Calculated properties

At the rev-vdW-DF2 level, O abstraction from adsorbed cyclo[CH(O)CHCHCHCH] by the Ir(111) surface to form Cp(ads) and O(ads) shows a stretched O-C bond length in the TS geometry (bond breaking) of 1.92 Å, a modulus of the imaginary harmonic frequency of the transition structure on a rigid slab of 396 cm⁻¹, a net adsorbate charge at the transition state from Bader analysis of -0.69 e and a zero-point energy correction to the forward activation energy of -0.06 eV.

At the rev-vdW-DF2 level, the surface reaction cyclo[CH(O)CHCHCHCHCH](ads) → C₆H₆(ads) + O(ads) on Ru(101̄5) shows a stretched O-C bond length in the TS geometry (bond breaking) of 1.91 Å, a modulus of the imaginary harmonic frequency of the transition structure on a rigid slab of 377 cm⁻¹, a net adsorbate charge at the transition state from Bader analysis of -0.91 e and a zero-point energy correction to the forward activation energy of -0.02 eV.

According to rev-vdW-DF2, the reaction cyclo[CH(O)CH2CH2CHCHCH]* → chd* + O* on Mo(110) (chd: 1,3-cyclohexadiene) has a stretched O-C bond length in the TS geometry (bond breaking) of 1.81 Å, a modulus of the imaginary harmonic frequency of the transition structure on a rigid slab of 428 cm⁻¹, a net adsorbate charge at the transition state from Bader analysis of -1.55 e and a zero-point energy correction to the forward activation energy of -0.05 eV.